Calculated properties

We ran r2SCAN meta-GGA on a neutral As vacancy (6-fold site) in TaAs2 [C2/m] (36-atom cell) and found that its average outward displacement of the defect's nearest neighbors is -0.031 angstrom and its maximum host-atom displacement is 0.165 angstrom.

We ran r2SCAN meta-GGA on a neutral vacancy on the P sublattice (site 3 of 3) in Tc2P3 [C2/m] (30-atom cell) and found that its average outward displacement of the defect's nearest neighbors is 0.061 angstrom and its maximum host-atom displacement is 0.196 angstrom.

When a neutral vacancy on the In sublattice in In4GaNAs4 [I-4] (30-atom cell) is calculated with r2SCAN meta-GGA (remark: doubtful: the result may have an error that comes from the set-up or the analysis), the average outward displacement of the defect's nearest neighbors is 0.308 angstrom.

When a neutral vacancy on the Mg sublattice in KMgAuSe2 [P2/c] (30-atom cell) is calculated with r2SCAN meta-GGA, the average outward displacement of the defect's nearest neighbors is -0.061 angstrom and the maximum host-atom displacement is 0.924 angstrom.